Simulation summary

With HSE06 on r2SCAN+rVV10 geometries, we obtain for a freestanding (001)-oriented monoclinic ZrO2 (P21/c) thin film with a thickness of 5 cation layers (bare surfaces) (remark: not checked against measurements; the k-mesh can miss a band edge) an ionization energy averaged over both surfaces of 8.03 eV, a mean of the top- and bottom-surface EAs of 3.00 eV and a computed band gap E_g (counting any surface states) of 5.03 eV.
With r2SCAN+rVV10, we obtain for H2 adsorbed on bare Co(0001) (0.84 nm² cell) a closest H···Co contact, H of the molecule to Co of the surface of 1.62 Å, an adsorption-induced strain of the molecule's most stretched H–H bond of 18 % and a Bader charge of the adsorbate of -0.08 e.
With r2SCAN meta-GGA, we obtain for Ti_i in HfO2 in Pca21, no. 29 (in the energetically most favorable arrangement on its migration route) (remark: not checked against measurements) a lowest eigenvalue of the elastic dipole tensor in charge state +4, with the Fermi level at the VBM (positive for lattice expansion) of 18.6 eV, an intermediate principal value of the elastic dipole tensor (positive = expansive) for charge state +4, Fermi level at the VBM of 28.4 eV and a P_1 in the +4 charge state for E_F = E_v (elastic dipole principal values ordered P_1 ≥ P_2 ≥ P_3, positive for dilatation of the crystal) of 50.7 eV.
Calculations on the gas-phase DEA channel In(NCO)2 + e⁻ → In(NCO)⁻ + NCO with CCSD(T)//ωB97X-D3(BJ) (remark: not checked against measurements) yield a 0 K thermochemical limit for the reaction of 1.04 eV.
With ωB97M-V//ωB97X-D3(BJ), we obtain for the gas-phase dissociative ionization e⁻ + Ge(OMe)2 → Ge(OMe)⁺ + OCH3 + 2 e⁻ (remark: not checked against measurements) a 0 K thermochemical limit for the reaction of 10.32 eV.
With ωB97X-D3(BJ), we obtain for gaseous Nb(NH2)3 (name: triamidoniobium) a Nb–N distance (center to ligand) of 1.992 Å, a minimum N-Nb-N angle of 113 deg and a largest angle subtended at Nb by two N atoms of 128 deg.
Calculations on Os on Sn's site in rutile SnO2 in P42/mnm (charge +2, atom: O with 1 Os at 1.87 Å and 2 Sn at 2.25 Å, 1.9 Å from the defect) with r2SCAN meta-GGA yield a ground-state Bader charge of O of -1.05 e and a shift in the QTAIM atomic charge of O from its value in the defect-free crystal of 0.24 e.
Calculations on the gas-phase dissociative ionization e⁻ + Si(OMe)2 → Si(OMe) + OCH3⁺ (rearranged) + 2 e⁻ with PBE0-D3(BJ)//ωB97X-D3(BJ) (remark: not checked against measurements) yield a 0 K thermochemical limit for the reaction of 11.90 eV.
With r2SCAN-D4//ωB97X-D3(BJ), we obtain for the gas-phase ion-pair formation e⁻ + guan → CH3CHNC(N(CH3)2)NCH(CH3)2⁺ + CH3⁻ + e⁻ (parent molecule: the neutral radical of the N,N'-diisopropyl-2-dimethylamidoguanidinato ligand) (remark: not checked against measurements) a 0 K thermochemical limit for the reaction of 8.03 eV.
Calculations on one H2 molecule in MgSiO3 (amorphous) (one amorphous cell, at its Mg2Si3O5 ring bottleneck, nearest atom 1.98 Å from the center in the gas-free matrix, minimum penetrant–matrix distance H–O 1.96 Å) with PBE0-D3(BJ) on r2SCAN+rVV10 geometries (remark: not checked against measurements; a learned potential made the glass; bonds of the glass change) yield a permeation energy barrier ΔE_perm (top of the easiest pathway through the glass, with the free gas as zero) of 0.94 eV and an energy barrier for diffusion along the easiest path through the glass (highest point minus lowest-energy site) of 1.07 eV.
Calculations on gaseous Y(Me-amd)3 (Me-amd: N,N'-dimethylacetamidinato) with PBE0-D3(BJ) yield a shortest Y–N bond distance between the central atom and a ligand of 2.348 Å, a largest Y-N separation between central Y and a ligand N of 2.352 Å, an intrinsic atomic orbital partial charge on the central yttrium of 1.34 e and a Bader partial charge on the Y centre of 2.23 e.
Calculations on the reaction N-H* + Ta(NMe2)5 → N-Ta(NMe2)4* + HNMe2 (first ligand exchange) on β-Si3N4(0001) substrate with reactive-site densities of 6.0 NH2/nm² and 6.0 NH/nm² (1.50 nm² slab cell) with transition-state theory on rev-vdW-DF2//r2SCAN+rVV10 (remark: r2SCAN+rVV10 missed its lab check on barriers) yield a log k (base 10, s⁻¹) referenced to the adsorbed state, T = 100 °C of -8.2, a log k (base 10, s⁻¹) referenced to the adsorbed state, T = 200 °C of -3.8, a log k (base 10, s⁻¹) referenced to the adsorbed state, T = 300 °C of -1.0 and a log k (base 10, s⁻¹) referenced to the adsorbed state, T = 400 °C of 1.0.
With RPBE on rescaled PBEsol geometries, we obtain for an unsupported (110) film with a thickness of 0.42 nm, made of Pt in Fm-3m, no. 225 (3-monolayer film, J ∥ [1-10], 300 K) (remark: not checked against measurements) a ballistic conductance per unit width for a Fermi level shift of -0.2 eV of 9.49 G₀/nm, a ballistic conductance per unit width for a Fermi level shift of -0.1 eV of 9.86 G₀/nm, a ballistic conductance per unit width for a Fermi level shift of +0.1 eV of 8.95 G₀/nm and a ballistic conductance per unit width for a Fermi level shift of +0.2 eV of 8.85 G₀/nm.
Calculations on the reaction HfCp2Cl2 → C10H9Cl2Hf* + H* (by C-H scission; HfCp2Cl2 = dichlorobis(cyclopentadienyl)hafnium) on clean (110) facet of Mo (lateral cell area: 1.12 nm²) with optB88-vdW//r2SCAN+rVV10 (remark: r2SCAN+rVV10 missed its lab check on barriers; from a constrained structure, not a true saddle) yield an E_TS relative to the separated reactants of -2.05 eV.
Calculations on an O atom (bonded to 3 In and 1 Zn; 2.54 Å from the defect) at an O vacancy (charge 0; the missing O was bonded to 4 In; nearest metals In at 1.6 Å, In at 2.0 Å, In at 2.2 Å, In at 2.6 Å and Ga at 3.7 Å) in amorphous In-Ga-Zn oxide (In:Ga:Zn = 4:1:1) with r2SCAN meta-GGA (remark: not checked against measurements; a learned potential made the glass; it may ionize in a larger cell; with the core hole its sign may differ) yield an initial-state chemical shift of the O 1s binding energy from its mean in the defect-free film of 0.13 eV and an initial-state O 1s core-level shift (CLS) from the same atom's binding energy in the pristine structure of 0.34 eV.
Calculations on interstitial H next to interstitial O in cubic Y2O3 in Ia-3 (charge +1) with r2SCAN meta-GGA yield a net atomic charge from Bader analysis for one O atom 2.8 Å from the center of the defect of -1.47 e, a net atomic charge from Bader analysis for one Y atom 2.9 Å from the center of the defect of 2.19 e, a net atomic charge from Bader analysis for one Y atom 3.3 Å from the center of the defect of 2.21 e, a net atomic charge from Bader analysis for one Y atom 3.4 Å from the center of the defect of 2.19 e, a net atomic charge from Bader analysis for one Y atom 3.7 Å from the center of the defect of 2.20 e and a net atomic charge from Bader analysis for one Y atom 3.8 Å from the center of the defect of 2.21 e.